First-principles data

Calculations on In2Al2NSb3 (space group P3m1) with HSEsol yield a volume of 26.2 Å³/atom.
Calculations on WNb3 (space group Fm-3m, No. 225) with DFT-LDA yield a volume of 16.6 Å³/atom.
Calculations on AgHSe (space group Aem2, No. 39) with optB88-vdW yield a volume of 20.7 Å³/atom.
Calculations on MnPb2TeO6 (space group Fm-3m, No. 225) with PET-OMat-S (machine-learned potential) (remark: not the ground state) yield a volume of 13.8 Å³/atom.